Computed values

r2SCAN predicts that Mo substituting for Ti (site 1 of 3) in Ti3HfCN3 (R3m) (under +4.5% of biaxial strain in the (0001) plane, 1 in 12) (remark: doubtful: it includes the strain energy of another functional's geometry) has a substitutional energy of 2.85 eV.
PBEsol gives the (11-20) surface of CuPt-ordered GaAlAs2 (R3m) (14.0 Å film) a calculated Eg^dir of 1.069 eV.
MACE-MPA-0 (machine-learned potential) gives Co1 Ni1 Pt1 (P3m1) an E_form of 0.00 eV per atom.
PBE0@PBE gives Pb substituting for Ge (next to 4 Si) in SiGe (P-3m1) (1 in 16) a calculated largest eigenvalue gap in the neighborhood of the Fermi level of 1.539 eV and a calculated HOMO-LUMO gap of 1.539 eV. As measured, Si0.5Ge0.5 (alloy, amorphous) has an optical gap of 1.43 eV (film, hydrogenated a-Si,Ge:H, about 50 at.% Ge, magnetron sputtered, Tauc plot).